Simulation summary

r2SCAN predicts that an In atom (bonded to 5 O; 3.98 Å from the defect) at an O vacancy holding one H (charge +1; as H on metal; the missing O was bonded to 2 In, 1 Ga and 1 Zn; nearest metals Zn at 2.1 Å, Ga at 2.2 Å, In at 2.6 Å, In at 2.7 Å and Ga at 3.3 Å) in amorphous InGaZnO4 of low density (4.75 g/cm³) (remark: such values missed their lab check, which had only other elements; a learned potential made the glass) has a ¹¹⁵In quadrupole coupling C_Q (eQV_zz/h) of 218 MHz and an electric field gradient asymmetry parameter of 0.86.
r2SCAN gives an In atom (bonded to 6 O; 3.75 Å from the defect) at an O vacancy (charge 0; the missing O was bonded to 3 In; nearest metals In at 1.7 Å, In at 1.9 Å, In at 2.3 Å, In at 3.1 Å and Ga at 3.3 Å) in a-InGaZnO (In:Ga:Zn = 2:1:1) (remark: such values missed their lab check, which had only other elements; a learned potential made the glass; the sign means little, as η is near 1) a ¹¹⁵In quadrupole coupling C_Q (eQV_zz/h) of 116 MHz and an electric field gradient asymmetry parameter of 0.90.
r2SCAN gives an In atom (bonded to 5 O; 3.42 Å from the defect) at interstitial H (charge -1; as H on metal; nearest metals Zn at 1.6 Å, Zn at 1.8 Å, Zn at 1.8 Å, Zn at 2.5 Å and Zn at 3.3 Å) in amorphous indium zinc oxide with an atomic In:Zn ratio of 1:3 (remark: such values missed their lab check, which had only other elements; a learned potential made the glass; usually not the lowest form at this charge; the sign means little, as η is near 1) a ¹¹⁵In quadrupole coupling C_Q (eQV_zz/h) of -255 MHz and an electric field gradient asymmetry parameter of 0.97.
HSE06 on r2SCAN geometries gives an In atom (bonded to 6 O; 3.56 Å from the defect) at an O vacancy (charge +2; the missing O was bonded to 3 In and 1 Ga; nearest metals Ga at 2.2 Å, In at 2.3 Å, In at 2.4 Å, In at 2.5 Å and Zn at 3.2 Å) in a-InGaZnO (In:Ga:Zn = 3:1:2) (remark: such values missed their lab check, which had only other elements; a learned potential made the glass) a ¹¹⁵In quadrupole coupling C_Q (eQV_zz/h) of 204 MHz.
HSE06 on r2SCAN geometries gives an In atom (bonded to 5 O at 2.05 to 2.23 Å) in a-InGaZnO (In:Ga:Zn = 4:1:1) (defect-free quenched configuration #1) (remark: such values missed their lab check, which had only other elements; a learned potential made the glass; the sign means little, as η is near 1) a ¹¹⁵In quadrupole coupling C_Q (eQV_zz/h) of 324 MHz.
HSE06 on r2SCAN geometries predicts that an In atom (bonded to 5 O; 3.16 Å from the defect) at interstitial H (charge -1; as a hydroxyl; nearest metals Ga at 2.4 Å, In at 2.6 Å, In at 2.7 Å, In at 3.2 Å and In at 3.2 Å) in a-InGaZnO (In:Ga:Zn = 2:2:1) (remark: such values missed their lab check, which had only other elements; a learned potential made the glass; metals trap two of the electrons, and in HSE06 such forms are almost never as stable as charge +1; includes a lasting rearrangement of the glass; the sign means little, as η is near 1) has a ¹¹⁵In quadrupole coupling C_Q (eQV_zz/h) of 103 MHz.
r2SCAN with semicore states gives an In atom (bonded to 6 O at 2.13 to 2.58 Å) in amorphous indium gallium oxide with an atomic In:Ga ratio of 1:1 (defect-free quenched configuration #3) (remark: such values missed their lab check, which had only other elements; a learned potential made the glass) a ¹¹⁵In quadrupole coupling C_Q (eQV_zz/h) of 264 MHz.
LAK on r2SCAN geometries gives an In atom (bonded to 5 O at 2.06 to 2.28 Å) in a-InGaZnO (In:Ga:Zn = 5:1:3) (defect-free quenched configuration #3) (remark: such values missed their lab check, which had only other elements; a learned potential made the glass) a ¹¹⁵In quadrupole coupling C_Q (eQV_zz/h) of -210 MHz.
HSE06 on r2SCAN geometries gives an In atom (bonded to 6 O at 2.08 to 2.39 Å) in amorphous In-Ga-Zn oxide (In:Ga:Zn = 4:2:3) (defect-free, quenched sample 3) (remark: such values missed their lab check, which had only other elements; a learned potential made the glass) a ¹¹⁵In quadrupole coupling C_Q (eQV_zz/h) of -329 MHz.
HSE06 on r2SCAN geometries gives an In atom (bonded to 5 O; 3.29 Å from the defect) at an O vacancy (charge 0; the missing O was bonded to 3 In and 1 Zn; nearest metals In at 1.8 Å, Zn at 2.4 Å, In at 2.6 Å, In at 2.7 Å and In at 3.0 Å) in amorphous indium zinc oxide with an atomic In:Zn ratio of 5:1 (remark: such values missed their lab check, which had only other elements; a learned potential made the glass; it may ionize in a larger cell) a ¹¹⁵In quadrupole coupling C_Q (eQV_zz/h) of 212 MHz.
LAK on r2SCAN geometries gives an In atom (bonded to 6 O; 3.77 Å from the defect) at an O vacancy holding one H (charge +1; as H on metal; the missing O was bonded to 4 In; nearest metals In at 2.0 Å, In at 2.5 Å, In at 2.6 Å, In at 3.0 Å and In at 3.7 Å) in amorphous In2O3 (remark: such values missed their lab check, which had only other elements; a learned potential made the glass) a ¹¹⁵In quadrupole coupling C_Q (eQV_zz/h) of 179 MHz.
r2SCAN gives an In atom (bonded to 6 O at 2.10 to 2.61 Å) in amorphous In-Ga-Zn oxide (In:Ga:Zn = 2:1:3) (defect-free, quenched sample 1) (remark: such values missed their lab check, which had only other elements; a learned potential made the glass; the sign means little, as η is near 1) a ¹¹⁵In quadrupole coupling C_Q (eQV_zz/h) of -147 MHz and an electric field gradient asymmetry parameter of 0.90.
LAK on r2SCAN geometries predicts that an In atom (bonded to 5 O; 2.88 Å from the defect) at interstitial H (charge +1; as a hydroxyl; nearest metals Zn at 2.6 Å, In at 2.7 Å, In at 2.7 Å, In at 2.9 Å and Zn at 2.9 Å) in a-InGaZnO (In:Ga:Zn = 5:1:6) (remark: such values missed their lab check, which had only other elements; a learned potential made the glass) has a ¹¹⁵In quadrupole coupling C_Q (eQV_zz/h) of -217 MHz.